formula & system & method & remark & result \\
\hline
Cl-terminated Si(100)-(2×1) (one Cl per dimer atom) & etch step (*Si)2SnCl2 → the surface without it + SnCl2(g) (SnCl2 leaving; once the site has reacted with 1 Cl2; Sn in place of the reacting Si atom), 1.18 nm² cell & HSE06-D3(BJ)//r2SCAN+rVV10 & includes the strain of a crowded layer; its k-points omit Γ, so the gap may be too wide & calculated gap of the thin slab with its surface states (before the step) 1.77 eV; highest occupied level of the slab (before the step, relative to vacuum) -6.50 eV; lowest unoccupied level of the slab (before the step, relative to vacuum) -4.74 eV; calculated gap of the thin slab with its surface states (after the step, with any gaseous product gone) 1.39 eV; highest occupied level of the slab (after the step, with any gaseous product gone, relative to vacuum) -6.56 eV; lowest unoccupied level of the slab (after the step, with any gaseous product gone, relative to vacuum) -5.17 eV \\
Ge(111), with one H on each top Ge atom & etch step (*Ge)3GeH + HBr(g) → (*Ge)2GeHBr + *GeH (HBr breaking the Ge-Ge back bond), 1.25 nm² cell & r2SCAN+rVV10 & its k-points omit Γ, so the gap may be too wide & calculated gap of the thin slab with its surface states (before the step) 1.49 eV; calculated gap of the thin slab with its surface states (at the transition state) 1.25 eV; calculated gap of the thin slab with its surface states (with the products adsorbed) 1.53 eV \\